Calculated properties

1. NH2 adsorbed on Ge(111), with one H on each top Ge atom, coverage 0.80 per nm², intact: RPBE-D3//r2SCAN+rVV10 (remark: not checked against measurements; at best metastable, as a reacted form is lower in r2SCAN+rVV10; a bond of the surface opens) binding energy to the surface (negative if bound) -0.72 eV
2. diffusion of the interstitial H in bulk C11b MoSi2: DFT (PBEsol) (remark: not checked against measurements) activation energy for migration 0.42 eV
3. orthorhombic Pmc2₁ MgZnO2 with Nb at 1.3×10²¹ cm⁻³ on 6.25% of Mg sites, periodically doped ordered alloy, neutral impurities, r2SCAN cell parameters from before doping, excluding SOC: TASK on r2SCAN geometries (remark: the same calculation in HSE06 missed its lab check) a-axis optical mass m*_opt (undoped host, rigid bands, same electron concentration) 0.502 m_e, m*_opt along b (rigid-band model of the undoped host at the same electron density) 0.531 m_e, conductivity effective mass along c (pristine host, rigid-band model, same electron density) 0.513 m_e
4. GaAlAs2 (P-4m2) with Mg on 12.5% of the Ga sites (1.4×10²¹ cm⁻³), ordered alloy, periodic array of neutral dopants, at the undoped r2SCAN lattice, no spin-orbit coupling: TASK on r2SCAN geometries (remark: the same calculation in HSE06 missed its lab check) hole optical mass from rigid-band filling of the pure host to the same carrier concentration 0.503 m_e, unscreened intraband plasma energy ħω_p of the dopant-free host with the Fermi level rigidly shifted to the same hole density 1.94 eV
5. Al(N(CH3)2)2 adsorbed on Al/Rh-terminated RhAl(110) precovered with 11.9 Al per nm², in-plane cell area 1.01 nm²: optB88-vdW//rev-vdW-DF2 (remark: the same calculation in rev-vdW-DF2 missed its lab check on clean surfaces) ΔEf [Al(s), CH4(g), NH3(g), H2(g) reference] 0.95 eV, shift in adsorption energy vs. the clean surface (positive if weaker) 0.38 eV
6. cubic ZnS (F-43m) with Br on 3.12% of the S sites (8.0×10²⁰ cm⁻³), periodic array of neutral dopants, at the undoped r2SCAN lattice, no spin-orbit coupling: HSE06 on r2SCAN geometries (remark: not checked against measurements) Fermi level position above the conduction band edge of the undoped host in the rigid-band approximation (RBA) at the same electron count 1.032 eV, Fermi-level density of states N(EF) for the same number of electrons in rigid host bands 2.6e+21 per eV per cm³
7. Nb2N (P-31m), vacancy-assisted Be migration, Nb-site substitutional–vacancy pair, vacancy also on the Nb site: r2SCAN meta-GGA (remark: this method missed its lab check) Q at fixed vacancy concentration 2.33 eV
8. substitutional silicon defect (Si_C) near the SiO2-on-SiC interface (4H polytype, (1-100) plane), d = 0.2 Å from interface 2 into a-SiO2, first shell 1 O / 3 Si: HISS (remark: one site in one model; its depth differs with its charge; the same calculation in HSE06 missed its lab check) +2/+1 trap level above the valence band edge of 4H-SiC 0.32 eV, +1/0 trap level above the valence band edge of 4H-SiC 0.76 eV
9. bare bixbyite Y2O3(111), reaction YCl3(CH3CN)* + 3 H* (on O) → Y vacancy holding 3 H + YCl3(CH3CN)(g) at a top Y atom (originally bonded to 5 O), 1.94 nm² cell: r2SCAN+rVV10 (remark: not checked against measurements; a state may be metastable) desorption energy (E_des) of the etch product 6.50 eV
10. ordered In0.125Al0.875N (Cm), substitutional Sr on the Al site (Sr_Al), ordered-alloy cell, site 2a, N coordination number 4, mean interatomic distance to these N atoms 1.91 Å: HSE06 hybrid DFT (remark: not checked against measurements) emission linewidth at 300 K for electron capture by the 0 charge state 0.56 eV
11. pristine (1-102) facet of α-Al2O3, etch step *OH + *OH → *O + H2O(g) (H2O forming from OH and a neighbouring OH; once the site has reacted with 2 HBr), simulation cell of 1.22 nm²: rev-vdW-DF2//r2SCAN+rVV10 (remark: not checked against measurements; the initial surface may have a lower form) Ea 1.41 eV, reverse barrier height measured from the adsorbed product state 0.08 eV
12. a-HfO2 with 6.7 surface OH sites per nm², band of the bend of OH bonded to two Hf (mixed with the antisymmetric Hf-O stretch of O bonded to two Hf; the 2nd highest in wavenumber of 4 such; 2 modes per cell) at the reacting site after the step O-H* + HfCl4 → O-HfCl3* + HCl, in-plane cell area of 1.2 nm²: DFT (PBEsol) (remark: not checked against measurements; one small patch, and a learned potential made the glass; the product may have lower forms) infrared intensity per cell for polarization perpendicular to the surface 110 km/mol
13. SiO2 on (001) silicon, O atom (bonded to 2 Si at 1.62 Å with an angle of 128°; 3.6 Å from the defect's centre; 2.8 Å into the amorphous SiO2 from the interface) at a Si dangling bond (backed by three Si, a model of the Pb1 centre) with Al in place of the Si (charge 0; 0.8 Å into the Si from the interface) in a stack: r2SCAN ΔSCF on HSE06 geometries (remark: atoms' shifts narrowly missed their lab check; one small model of the interface) ΔEB(O 1s) referenced to the average line position inside the a-SiO2 layer without the defect -0.18 eV
14. ordered In0.5Al0.5P (P-4m2), substitutional Si on the P site (Si_P): r2SCAN meta-GGA number of unpaired electrons in the +1 charge state 0.0, number of unpaired electrons in the 0 charge state 1, number of unpaired electrons in the -1 charge state 0.0, on-site magnetic moment of Si in the 0 charge state, integrated over the PAW sphere 0.14 μB
15. the reaction Ni(acac)* + H* → Ni* + Hacac* on Al-terminated Ni2Al3(10-11), Hacac: acetylacetone (enol), acac: acetylacetonate: RPBE//rev-vdW-DF2 (remark: this method puts whole depositions too far uphill) reaction energy at infinite separation of the adsorbed species 0.72 eV
16. bare Rh(111), band of the bend of CH bonded to two C and Ru (the 6th highest in wavenumber of 6 such; 3 modes per cell) at the reacting site after the step RuCp2 → Ru(C5H5)* + C5H5*, 1.0 nm² cell: r2SCAN+rVV10 (remark: not checked against measurements; the product may have lower forms) infrared intensity per cell for polarization perpendicular to the surface 16 km/mol
17. CoSi2 (Fm-3m), P interstitial (P_i), minimum-energy P_Co kick-out configuration, P adjacent to 1 Co and 8 Si, Co host atoms displaced from lattice sites, P delivered from PH3 with release of H2: r2SCAN+rVV10 on rescaled r2SCAN geometries (remark: not checked against measurements) dissolution energy neglecting zero-point vibrations 0.98 eV, ΔE_sol (with r2SCAN ZPE correction) 0.80 eV
18. elementary step SiH4* → SiH3* + H* on tetragonal WSi2(112) (Si termination) with N(CH3)2 pre-adsorbed at 4.0 per nm², in-plane cell area 1.24 nm²: rev-vdW-DF2 (remark: this method missed its lab check on clean surfaces' barriers; it binds differently on the clean surface) ΔΔE_TS (covered − clean, each vs. gas phase) 0.28 eV
19. InGaZnO4 (R3m) with Nb on 4% of the Ga sites (4.9×10²⁰ cm⁻³), crystal with Ga and Zn in separate layers, periodic array of neutral dopants, at the undoped r2SCAN lattice, site symmetry m, no spin-orbit coupling: r2SCAN meta-GGA (remark: not checked against measurements; the Fermi level is uncertain) height of the Fermi level above the conduction band bottom 1.111 eV
20. amorphous phase of In-Ga-Zn-O with 2:1:1 cation stoichiometry, O atom (bonded to 2 In and 1 Ga; 3.60 Å from the defect) at an O vacancy holding one H (charge -1; as H on metal; the missing O was bonded to 1 In, 1 Ga and 1 Zn; nearest metals Ga at 1.5 Å, In at 1.8 Å, Zn at 2.1 Å, In at 3.6 Å and In at 3.6 Å): LAK on r2SCAN geometries (remark: such values missed their lab check; a learned potential made the glass; it may ionize in a larger cell; metals trap two of the electrons, and in HSE06 such forms are almost never as stable as charge +1) NQCC C_Q for ¹⁷O 4.70 MHz
21. the reaction Al(CH3)3F* + ZrF3* → Al(CH3)2F* + Zr(CH3)F3* on Al-terminated D023-ZrAl3(110): harmonic transition-state theory on RPBE//rev-vdW-DF2 (remark: the saddle is only one stage's, and another may be higher; DFT didn't follow the whole path) log₁₀(k1/s⁻¹), forward step, per site with θ = 1 for each adsorbed reactant, T = 200 °C 8.9, log₁₀(k1/s⁻¹), forward step, per site with θ = 1 for each adsorbed reactant, T = 300 °C 9.6, log₁₀(k1/s⁻¹), forward step, per site with θ = 1 for each adsorbed reactant, T = 400 °C 10.2, log10 of the site-normalized backward rate constant in s⁻¹ at unit coverages, 300 °C 4.8
22. a-GaZnO (Ga:Zn = 2:1), O atom (bonded to 2 Ga and 1 Zn; 3.83 Å from the defect) at interstitial H (charge -1; as H on metal; nearest metals Ga at 1.6 Å, Zn at 1.8 Å, Ga at 2.9 Å, Ga at 3.2 Å and Zn at 3.2 Å): r2SCAN meta-GGA (remark: not checked against measurements; a learned potential made the glass; usually not the lowest form at this charge; without the cell's charged background, about 0.2 eV higher per unit of positive charge; with the core hole its sign may differ) initial-state contribution to the O 1s binding energy shift from the average over O atoms in the defect-free film -0.25 eV, initial-state chemical shift of the O 1s XPS binding energy from the same atom's defect-free value 0.00 eV
23. C (Fd-3m), Sc substitutional (Sc_C), overall spin moment 1 μB when the defect charge is 0, 0 μB when it is -1: r2SCAN meta-GGA mass-weighted displacement ΔQ between charge states 0 and -1 2.60 amu^½ Å, maximum atomic displacement between charge states 0 and -1 0.34 Å
24. ordered Hf0.5Zr0.5O2 (Pc), C–Y complex (C_O–Y_Zr), chemically ordered alloy, most stable configuration at every charge state: r2SCAN meta-GGA (remark: not checked against measurements) minimum principal component of the elastic dipole tensor, charge state +1, Fermi level at the valence band maximum (positive for expansion) 7.9 eV, intermediate principal value of the elastic dipole tensor (positive = expansive) for charge state +1, Fermi level at the VBM 11.9 eV, most positive principal value of the elastic dipole tensor for charge state +1, Fermi level pinned at the VBM (positive for an expansive defect) 21.1 eV